Computed values

Mn_W–V_S complex in free-standing monolayer 2H-WS2 | dielectric-dependent range-separated hybrid r2SCAN (remark: such values missed their lab check) | transition level above valence band (+1/0) 0.49 eV | transition level below conduction band (+1/0) 2.44 eV | transition level relative to the vacuum level (+1/0) -5.95 eV | transition level above valence band (0/-1) 1.84 eV | transition level below conduction band (0/-1) 1.09 eV | transition level relative to the vacuum level (0/-1) -4.59 eV
beta-silicon nitride, Sc at the Si position (Sc_Si), in its lowest form at each charge | r2SCAN (remark: not checked against measurements) | transition level above valence band (0/-1) 0.16 eV | pressure coefficient of the transition level's height above the valence band (0/-1) 0 meV/GPa | pressure coefficient of the transition level's depth below the conduction band (0/-1) 15 meV/GPa